First-principles data

In4Cu (110) surface [Ccce], 8.2 Å film | DFT-r2SCAN | N(E) within ~0.2 eV of EF 0.438 states/eV per atom
ordered W0.5Mo0.5SeTe [P3m1], substitutional vanadium on the tungsten site, 1 in 4 | PBE+D3(BJ) | length of lattice vector a 3.396 Å | c-axis lattice parameter 12.99 Å | mean dopant–neighbour distance over the 6 closest atoms 2.581 Å | relative change in mean atomic volume -0.639 %
thallium iodide (TlI) [I4/mmm], neutral iodine self-interstitial, under +1% of biaxial strain in the (001) plane, 32-atom cell | DFT-PBE (remark: doubtful) | total spin moment per cell 0.497 μ_B | largest single-site spin moment (m_max) 0.123 μ_B
SnPbO2 [P4/nmm], 2D sheet, 1 layer | PBE+D3(BJ) | average nearest-neighbor distance 2.279 Å | thickness t measured between outermost atomic centres 2.401 Å | length of lattice vector a 3.905 Å
BiSbTe2Se, 2D sheet | revPBE+D3(BJ) | E_vac − E_VBM 5.27 eV
Mn3O4 [I41/amd] | WC | largest single-site spin moment (m_max) 3.939 μ_B; vs expt.: ordered moment = 4.34 μB (hausmannite, for Mn, 4.7 K, tetrahedral A site)
α-germanium telluride (11-20) surface, 6.2 Å film | DFT-PBE | electron affinity 4.10 eV; vs expt.: GeTe (R3m): electron affinity = 4.2 eV (2e+20 carriers per cm³, from Al-Al2O3-GeTe junction, tunnelling)
ordered Si0.5Ge0.5C (100) surface [P-4m2], 7.9 Å film, hydrogen-capped | DFT-PBEsol | E_vac − E_VBM 4.75 eV
ferroelectric orthorhombic hafnium oxide (100) surface, 5.2 Å film | DFT-PBEsol | electron affinity 3.28 eV; vs expt.: HfO2 (phase not stated): electron affinity = 2.5 eV
ordered Mg0.6Zn0.4O [I4/mmm], substitutional bismuth on the magnesium site (site 1 of 2), 1 in 15 | PBE+D4 (remark: doubtful: it includes the strain energy of another functional's geometry) | substitution energy 6.80 eV
ordered Ge0.875Si0.125 [P3m1], substitutional phosphorus on the silicon site, 1 in 4 | DFT-PBEsol | calculated gap between the highest occupied and lowest unoccupied levels 0.000 eV
CdZn2S2Se [Imm2] | DFT-PBEsol | length of lattice vector a 3.928 Å | lattice constant b 3.958 Å | c-axis lattice parameter 16.97 Å
TaTiGe2Si2 (110) surface [F222], 6.3 Å film | DFT-r2SCAN (remark: doubtful: it includes the strain energy of another functional's geometry) | surface energy σ 1.74 J/m²
Bi3Se4 [R-3m], 2D sheet, 2 layers | PBE+D3(BJ) | average nearest-neighbor distance 2.904 Å | thickness t measured between outermost atomic centres 22.48 Å | average layer-to-layer distance 12.47 Å
PbSi2 (11-20) surface [P3m1], 6.3 Å film | DFT-PBE | average nearest-neighbor distance 2.528 Å | vertical distance between the film's topmost and bottommost nuclei 5.288 Å | shortest interatomic distance d_min 2.332 Å
MoSSe [P63mc], sheet, 1 layer | PBE+D3(BJ) (remark: doubtful) | electron affinity 4.30 eV
rocksalt lead telluride (110) surface [Fm-3m], 6.9 Å film | vdW-DF2 (remark: doubtful: it includes the strain energy of another functional's geometry) | surface energy σ 0.43 J/m²
hafnium(IV) nitride (Hf3N4) [I41/amd], substitutional bismuth on the hafnium site (4-fold site), 1 in 12 | LAK | calculated width of the largest electronic gap close to EF 0.412 eV | calculated gap between the highest occupied and lowest unoccupied levels 0.000 eV; vs expt.: undoped Hf3N4 (cubic (c-Hf3N4), I-43d): band gap = 1.8 eV
CoNiSi4 [R-3m] | DFT (LDA) | N(E) within ~0.4 eV of EF 0.211 states/eV per atom
ordered AlP0.25As0.75 [Pmm2], neutral arsenic-on-aluminum antisite (next to 4 As), 32-atom cell, from the pure elements | DFT (LDA) (remark: doubtful: it includes the strain energy of another functional's geometry) | E_form 2.24 eV
Mo2WS6 [Cm], 2D sheet, 1 layer | HSE06@PBE | E_vac − E_VBM 6.02 eV
HgCsF3 [P4/mmm], neutral mercury-site vacancy, under -1.2% of biaxial strain in the (001) plane, 30-atom cell, from the pure elements | DFT-PBE (remark: doubtful: it includes the strain energy of another functional's geometry) | E_form 2.85 eV
SnGeSb2Te5 (010) surface [Cm], 12.4 Å film | DFT-PBE | electron affinity 4.00 eV
spinel cadmium gallate [Fd-3m], neutral cadmium-on-gallium antisite, 28-atom cell | r²SCAN+D3(BJ) | total spin moment per cell 1 μ_B | largest single-site spin moment (m_max) 0.136 μ_B